Simulation summary

Ag2CdGeTe3Se (P1); r2SCAN meta-GGA; r2SCAN high-frequency relative permittivity 10.64